[r2SCAN-D4//PBE0-D3(BJ)] gas-phase reaction Zn(acac)2(NH2Me) → Zn(acac)2 + MeNH2, acac: acetylacetonato (remark: not checked against measurements): bond dissociation enthalpy at 298 K = 47.8 kJ/mol
[CCSD(T)//PBE0-D3(BJ)] the gas-phase reaction CrO2(NH2)2 → CrO2(NH2) + NH2 (remark: not checked against measurements; a large T1 diagnostic): bond dissociation enthalpy at 298 K = 269.3 kJ/mol
[ωB97M(2)//PBE0-D3(BJ)] the gas-phase reaction SiCp(OMe)3 → Si(OMe)3 + Cp (remark: not checked against measurements): bond dissociation enthalpy at 298 K = 340.7 kJ/mol
[r2SCAN-D4//PBE0-D3(BJ)] gas-phase reaction BMeF2 → BF2 + Me (remark: not checked against measurements): bond dissociation enthalpy at 298 K = 428.3 kJ/mol
[PBE0-D3(BJ)] gas-phase reaction CH3Br → CH3 + Br: bond dissociation enthalpy at 298 K = 289.2 kJ/mol, entropy change of the reaction at 298 K and 1 bar = 124 J/(mol K)
[r2SCAN-D4//PBE0-D3(BJ)] gas-phase reaction WCl3(OiPr)3 → WCl2(OiPr)3 + Cl (remark: the functionals disagree widely): bond dissociation enthalpy at 298 K = 325.7 kJ/mol
[ωB97M(2)//PBE0-D3(BJ)] gas-phase reaction GaBr3(CO) → GaBr3 + CO (remark: this method missed its lab check): bond dissociation enthalpy at 298 K = 25.2 kJ/mol
[r2SCAN-D4//PBE0-D3(BJ)] gas-phase reaction SnH2Br2 → SnHBr2 + H: bond dissociation enthalpy at 298 K = 279.4 kJ/mol
[r2SCAN-D4//PBE0-D3(BJ)] gas-phase reaction LaCp2(NCO) → LaCp2 + NCO (remark: not checked against measurements): bond dissociation enthalpy at 298 K = 493.9 kJ/mol
[CCSD(T)//PBE0-D3(BJ)] gas-phase reaction AlH3(NCMe) → AlH3 + MeCN, NCMe: acetonitrile: bond dissociation enthalpy at 298 K = 83.9 kJ/mol
[r2SCAN-D4//PBE0-D3(BJ)] gas-phase reaction Hf(NMe2)4(thf) → Hf(NMe2)4 + THF, thf: tetrahydrofuran (remark: not checked against measurements): bond dissociation enthalpy at 298 K = 47.2 kJ/mol
[PBE0-D3(BJ)] gas-phase reaction GaEt3(PMe3) → GaEt3 + PMe3 (remark: this method missed its lab check): bond dissociation enthalpy at 298 K = 86.3 kJ/mol, entropy change of the reaction at 298 K and 1 bar = 171 J/(mol K)